Simulation summary

RbSb (P2<sub>1</sub>2<sub>1</sub>2<sub>1</sub>)
functional: GW (G0W0 from r2SCAN)
calculated width of the largest electronic gap close to E<sub>F</sub>: 1.399 eV
calculated energy gap between occupied and unoccupied states: 1.399 eV
experimental value: band gap 0.88 eV

ZnCd<sub>4</sub>Se<sub>4</sub>S (I-4)
functional: DFT-HSE06
theoretical density: 5.303 g cm⁻³
mean nearest-neighbor separation: 2.514 Å
a-axis length: 9.487 Å
lattice constant c: 6.004 Å
average nearest-neighbor distance around Se (CN = 4): 2.612 Å
average nearest-neighbor distance around S (CN = 4): 2.553 Å

Tl<sub>2</sub>HSBr, film, in (100) orientation,, about 12 Å thick (on the ordered crystal's own axes), with Cs for the outermost Tl
functional: HSEsol
electron affinity χ: 1.99 eV

NaTlCdTe<sub>2</sub> (C2/m), neutral vacancy on the thallium sublattice (VTl), 30-atom cell
functional: DFT-r2SCAN
average outward displacement of the defect's nearest neighbors: -0.071 Å
max. displacement of host atoms: 0.257 Å

CoAsO<sub>4</sub> (C2/m), ultrathin sheet, 2 layers
functional: rVV10
cleavage energy E<sub>cl</sub>: 0.42 J m⁻²

NbW<sub>2</sub>Mo (Fm-3m)
functional: DFT-PBEsol
volume per atom: 16.0 Å³ per atom

Hf<sub>2</sub>Co<sub>2</sub>In (P4/mbm)
functional: PET-OMat-S (machine-learned potential)
volume per atom: 16.7 Å³ per atom

HfV<sub>2</sub>O<sub>6</sub> (C2/m), vanadium-site antimony (Sb<sub>V</sub>), 1 in 6
functional: DFT-r2SCAN
M<sub>tot</sub> per cell: 4 Bohr magnetons
maximum local spin moment: 0.791 Bohr magnetons